{"compound": "isolated Mo adatom on Al(111) with 25% Pt in the top layer", "method": "RPBE", "remark": "not checked against measurements; the search for paths was incomplete; a lower site may have been missed; the adatom is metastable, as it's lower once it enters or rearranges the surface; it may sink or react before it hops; a saddle lies slightly off the traced path; the added element's arrangement is assumed", "exchange diffusion barrier with a surface atom [eV]": 0.084}